DFT results

Crystal & Space group & Theory & Result \\
\hline
C11H19NO8 & P21, No. 4 & r2SCAN+SOC & valence-band spin splitting 0.00 meV; energy separation of the spin-split conduction bands 0.00 meV \\
IrVSi & F-43m, No. 216 & r2SCAN+SOC & valence-band spin splitting 0.00 meV; energy separation of the spin-split conduction bands 0.00 meV \\
K3S3O11H & P21/c, No. 14 & r2SCAN+SOC & valence-band spin splitting 0.00 meV; valence-band spin-splitting constant 0.00 eV Å; energy separation of the spin-split conduction bands 0.00 meV; spin-splitting parameter α of the conduction band 0.00 eV Å \\
Sr2H3Br & P-3m1 & r2SCAN+SOC & valence-band spin splitting 0.00 meV; valence-band spin-splitting constant 0.00 eV Å; energy separation of the spin-split conduction bands 0.00 meV; spin-splitting parameter α of the conduction band 0.00 eV Å \\